crystal & space group & method & optical dielectric constant calculated with r2SCAN \\
\hline
sodium metaaluminate (NaAlO$_{2}$) & Pna2$_{1}$ & DFT (r2SCAN) & 2.49 \\
BaSrNH & P3m1 & DFT (r2SCAN) & 5.97 \\